formula	method	remark	result
Ni2B(101) (I4/mcm) on top of NiSi(011) (Pnma)	r2SCAN+rVV10	-	W_sep 4.47 J/m2; shortest interatomic distance across the interface 2.13 Å; work function difference (Ni2B minus NiSi) 0.183 eV
LaS(100) (Fm-3m) on top of AlGa3N4(010) (Cm) [wurtzite (11-20)]	r2SCAN+rVV10 with HSE06 band edges	this method failed a lab check: a barrier's change between two metals on one substrate	Schottky barrier height for electrons 0.960 eV; Schottky barrier height for holes 2.77 eV
Pm-3n Nb3Pt(110) on R-3m RbYS2(10-14)	r2SCAN+rVV10	this method failed a lab check: work of separation	W_sep 1.53 J/m2
Co(10-11) (P63/mmc) on top of Cu2CdSiTe4(110) (I-42m)	r2SCAN+rVV10 with HSE06 band edges	this method failed a lab check: a barrier's change between two metals on one substrate	Schottky barrier height for electrons 0.567 eV; Schottky barrier height for holes 0.572 eV